First-principles data

1. LuTaO4 (space group P1): AM05 (remark: doubtful: it includes the strain energy of another functional's geometry) energy relative to the P2/c order 65.19 meV/atom